First-principles data

isolated neutral B–Rh atom pair, spin treatment: unrestricted, state: lowest found by scalar-relativistic r2SCAN => net number of unpaired electrons at 0.4 Å 0.00, net number of unpaired electrons at 0.45 Å 0.00, net number of unpaired electrons at 0.5 Å 0.00, net number of unpaired electrons at 0.6 Å 0.00, net number of unpaired electrons at 0.9 Å 0.00, net number of unpaired electrons at 1 Å 0.00
aqueous cleavage of the B-O bond of [B(OH)3-OSiH3]⁻ (a cluster model of borosilicate glass) by acid hydrolysis with H3O⁺, 3 additional explicit water molecules, 1 M etchant, dissociative pathway by ωB97M-V/SMD//B3LYP-D4 (remark: this method missed its lab check) => overall free-energy barrier ΔG‡ (25 °C, largest climb from the reactants or any earlier minimum) 32.6 kJ/mol, decadic logarithm of the Eyring–Polanyi rate per bond in s⁻¹ at 25 °C with etchant at 1 mol dm⁻³ 7.1